First-principles data

compound, case, functional, remark, result
"rearranged form of fluorinated wurtzite ZnO(10-10), with F", "recoil ejection of O from the surface, O recoil perpendicular to and away from the surface, site 1.75 Å below the outermost atom, 4 O–Zn surface bonds, cell area 1.34 nm², 0 K", r2SCAN molecular dynamics, not checked against measurements, threshold recoil energy 7.71 eV; recoil threshold in units of the frozen-atom removal energy 1.10
"Si(100)-(2×1), with one H on each dimer atom, then modified (added HCl: 5.1 per nm²)", "recoil ejection of Cl from the surface, kick along the outward normal to the Cl atom, which has 1 Cl-Si bond to the surface and is outermost, 1.18 nm² cell at 0 K", r2SCAN molecular dynamics, this method missed its lab check on differences between elements' cohesive energies, "recoil threshold E_th, Cl removed as Cl3Si 4.49 eV"
clean amorphous HfO2 after replacing O with 2 Cl at 7.5 nm⁻², "recoil ejection of HfCl4 from the surface, outward-normal kick to the whole HfCl4 group incl. shared ligands, 2 Hf-Cl and 1 Cl-Hf bonds to the surface, Hf 1.39 Å below the highest atom, 1.19 nm² cell, 0 K", r2SCAN molecular dynamics, "not checked against measurements; it probably comes clear as an ion, and the cost of making it neutral is counted; a learned potential made the glass; the threshold for a recoil of one of its atoms alone could be quite different", threshold recoil energy 5.61 eV; recoil threshold in units of the frozen-atom removal energy 1.46
"fluorinated α-Al2O3(0001), with 15.3 bridging F per nm², then modified (O replaced by 2 F: 0.7 per nm²)", "recoil ejection of AlF from the surface, Al at z_top − 3.50 Å (z_top = highest atom), AlF kicked as one unit along the outward normal with its shared ligands, bonded to the surface via 2 Al-O, 3 Al-F and 1 F-Al, A = 1.37 nm², T = 0 K", r2SCAN molecular dynamics, "not checked against measurements; may be off, as the trajectory didn't conserve energy well; it passes close to another atom; the threshold for a recoil of one of its atoms alone could be quite different", "recoil threshold E_th, Al removed as Al2F6 13.6 eV"
F-modified Al(111) (7.3 F nm⁻² added to the bare surface), "recoil ejection of AlF from the surface, kick along the outward normal to the group AlF as a whole with ligands that it shared with its neighbours, which has 7 Al-Al and 1 F-Al bonds to the surface and whose Al lies 4.69 Å below the highest atom, 0.83 nm² cell at 0 K", r2SCAN molecular dynamics, this method missed its lab check on differences between elements' cohesive energies; the threshold for a recoil of one of its atoms alone could be quite different, threshold recoil energy 5.22 eV; recoil threshold in units of the frozen-atom removal energy 1.25
"initially bare cubic TaN(100), then modified (added Cl: 5.2 per nm²)", "recoil ejection of Cl from the surface, momentum imparted along the outward normal to the topmost atom, Cl, held to the surface by 1 Cl-Ta bond, 0.77 nm² surface cell at 0 K", r2SCAN molecular dynamics, not checked against measurements; the fragment may still share charge with the slab where its flight was stopped; r2SCAN probably overstates the slab's magnetism, threshold recoil energy 4.33 eV; recoil threshold in units of the frozen-atom removal energy 0.98
Br-modified Mo(110) (3.6 Br nm⁻² added to the bare surface), "recoil ejection of MoBr from the surface, kick along the outward normal to the group MoBr as a whole with ligands that it shared with its neighbours, which has 10 Mo-Mo and 2 Br-Mo bonds to the surface and whose Mo lies 2.07 Å below the highest atom, 0.84 nm² cell at 0 K", r2SCAN molecular dynamics, this method missed its lab check on differences between elements' cohesive energies; the threshold for a recoil of one of its atoms alone could be quite different, threshold recoil energy 9.49 eV; recoil threshold in units of the frozen-atom removal energy 1.14
slab of Si0.5Ge0.5(100)-(2×1) with each dimer atom capped by a single H and HCl subsequently added at an areal density of 4.9 nm⁻², "recoil ejection of H from the surface, primary knock-on atom H, 1.98 Å deeper than the outermost atom, 1 H–Ge bond to the slab, directed along the normal toward vacuum, 1.22 nm² cell, 0 K", r2SCAN molecular dynamics, not checked against measurements, threshold recoil energy 3.35 eV; recoil threshold in units of the frozen-atom removal energy 1.03